Formula  Case  Functional  Remark  Aluminum-27 A-tensor principal value closest to zero [MHz]  Aluminum-27 A-tensor principal value ranked second by magnitude [MHz]  Aluminum-27 A-tensor principal value with the largest magnitude [MHz]
wurtzite aluminum nitride  (C_N + Ge_Al) complex, charge +1, spin 1/2, about Cs symmetry, nucleus: Al with 3 N at 1.86 to 1.88 Å and 1 C at 2.10 Å, 2.1 Å from the atom with the most spin  DFT-HSE06  the isotropic part lacks core polarization  -1.92  -2.38  45.3